r²SCAN+rVV10 run on Ir7As5Te3Se8 (R3), (0001) surface (remark: may be polar) finished: γ_surf = 1.40 J m⁻²
r²SCAN0 run on RbCa23Zr3TaO32 (Fmm2) (remark: without LO-TO splitting) finished: highest phonon wavenumber at q = 0 (without LO–TO splitting) = 732 cm^-1